compound; symmetry; theory; result; experiment
GdIrH6; F-43m; r2SCAN; computed electronic band gap 3.55 eV; -
Li2Ti(BO3)2; R-3, No. 148; HSE06; "computed smallest direct gap 5.03 eV; ρ 3.03 g cm⁻³; decomposition energy (negative if stable) 40 meV per atom"; -
Ba2MgCd2; Immm, No. 71; r²SCAN+rVV10; formation enthalpy -0.26 eV atom⁻¹; -
SrS3; P-421m, No. 113; HSE06; formation enthalpy -1.10 eV atom⁻¹; -
CuI; P-3m1, No. 164; r²SCAN+rVV10; "DOS effective mass of electrons mde 0.25 m₀; lightest principal electron mass 0.18 m₀; maximum directional electron effective mass 0.31 m₀; interband spacing to the next-higher band at the electron band edge 1.42 eV; density of states effective mass of holes mdh 3.87 m₀; hole effective mass in the lightest direction 2.00 m₀"; CuI (F-43m): electron mass 0.33 m_e, hole mass 1.4 m_e (from emission band temperature shift, exciton-electron collision emission)
orthorhombic TlI; -; rev-vdW-DF2; magnetization M 0.00 μ_B/atom; -
CaIrB; Cmce, No. 64; PBE; computed electronic band gap 0.00 eV; -
YbGa; Cmcm, No. 63; r2SCAN; magnetization M 0.00 μ_B/atom; -